{"formula": "ScY2AlO6", "sg": "Cm", "xc": "DFT-r2SCAN", "remark": "doubtful: it includes the strain energy of another functional's geometry", "formation energy [eV/atom]": -3.59}